Simulation summary

When cubic Cs$_{2}$RbFeF$_{6}$ (space group Fm-3m, #225) is calculated with HSE06 with independent particles, the V$_{d}$ (HSE06 bands) is 67.7, the independent-particle optical dielectric constant from the HSE06 band structure is 2.27 and the α$_{HSE06}$(193 nm) is 3.84 per μm.

We ran HSE06 with independent particles on rhombohedral ZrOS (space group R-3m, #166) and found that its V$_{d}$ (HSE06 bands) is 13.7, its independent-particle optical dielectric constant from the HSE06 band structure is 5.41 and its α$_{HSE06}$(193 nm) is 49.04 per μm.

When MgPdO3 (space group C2/m) is calculated with HSE06 with independent particles, the V$_{d}$ (HSE06 bands) is 11.8, the independent-particle optical dielectric constant from the HSE06 band structure is 5.47 and the α$_{HSE06}$(193 nm) is 135.08 per μm.